Calculated properties

crystal	system	functional	remark	BDE at 0 K [eV]
gas-phase dissociation tBuBr → CH3CBr(CH2)CH3 + H	parent molecule: tert-butyl bromide	CCSD(T)//ωB97X-D3(BJ)	not checked against measurements	4.24
the gas-phase dissociation CH2=C=O → CO + CH2	parent molecule: ketene	PBE0-D3(BJ)//ωB97X-D3(BJ)	not checked against measurements	3.62
the gas-phase dissociation SnF(NH2)2 → SnF(NH2) + NH2	-	B2GP-PLYP-D3(BJ)//ωB97X-D3(BJ)	not checked against measurements	1.05
gas-phase dissociation Rh(CNMe) → Rh + CNMe	CNMe: methyl isocyanide	PBE0-D3(BJ)//ωB97X-D3(BJ)	not checked against measurements; a ground state's spin is unsure; an atom's spin-orbit lowering may be too small	2.14
removal of one iodine atom from an isolated SiF<sub>2</sub>ClI molecule to leave SiF<sub>2</sub>Cl	-	PBE0-D3(BJ)//ωB97X-D3(BJ)	not checked against measurements	3.25
the gas-phase dissociation GeMe(NMe2) → Ge(NMe2) + CH3	-	CCSD(T)//ωB97X-D3(BJ)	not checked against measurements	2.72
gas-phase dissociation Al(Me-amd) → Al + Me-amd	Me-amd: N,N'-dimethylacetamidinato	ωB97M-V//ωB97X-D3(BJ)	not checked against measurements	4.41
gas-phase dissociation GaCl2(OSiMe3) → GaCl(OSiMe3) + Cl	-	B2GP-PLYP-D3(BJ)//ωB97X-D3(BJ)	not checked against measurements	4.20